Calculated properties

CaAl2O4 (010) (P21/m, no. 11) was studied in r2SCAN, where its surface energy equals 1.10 J/m2.
Within HSE06, Mg(BF4)F (C2/c, no. 15) is found to have a theoretical min. direct gap of 9.96 eV.
Within r2SCAN, the (100) surface of Cs3Ca2Br7 (I4/mmm) is found to have a surface energy of 0.18 J/m2.
Within r2SCAN, ErNiAl4 (Cmcm) is found to have a calculated density of 5.51 g/cm^3, a decomposition energy ΔEd (compound minus competing phases) of -1 meV per atom and a total DOS at the Fermi energy of 0.31 per eV per atom.
The (0001) surface of Zr2InC MAX phase (P63/mmc) was studied in r2SCAN (remark: on the Zr side of (0001), nearest to Zr), where its r2SCAN activation energy for H2 dissociation from the gas phase equals 0.12 eV.
Within r2SCAN+U, a neutral Ni vacancy in Ni2SiO4 (Pnma) (Ni-rich) is found to have an E_form of 4.69 eV.
Within r2SCAN, B-type Gd2Si2O7 (remark: without LO-TO splitting) is found to have a highest phonon wavenumber at q = 0 (without LO–TO splitting) of 1026 cm-1.
AgSbTe (Pnma, no. 62) was studied in r2SCAN+rVV10, where its bulk modulus equals 42 GPa.
pyrite-type MgSe2 (Pa-3, no. 205) was studied in r2SCAN+rVV10 (remark: without LO-TO splitting), where its highest phonon wavenumber at q = 0 (without LO–TO splitting) equals 273 cm-1.
Within DD-RSH-CAM, InSiSe3 (P-31m, no. 162) is found to have a bandgap calculated with the DD-RSH-CAM functional of 1.74 eV.
Mg6TiO8 (Fm-3m, no. 225) was studied in r2SCAN, where its ε_STH − ε_VBM equals 1.93 eV and its energy gain upon hole self-trapping equals 0.578 eV.
CuHf6N4 (110) (Cmcm, no. 63) was studied in r2SCAN, where its work function φ equals 3.37 eV.